Calculations on Nb2MoNi (space group Fm-3m) with r²SCAN yield a mean density of states in a window of roughly ±0.2 eV centred on E_F of 1.159 states/eV per atom and a mean Fermi speed of 3.311 10⁵ m/s.

Calculations on V2CAs2 (space group R-3m) (+0.75% biaxial strain in the (0001) plane) with r2SCAN+D3(BJ) (remark: doubtful: the average over energy may be far from the value at the Fermi level itself, and can even change the other way) yield a mean density of states in a window of roughly ±0.2 eV centred on E_F of 0.612 states/eV per atom.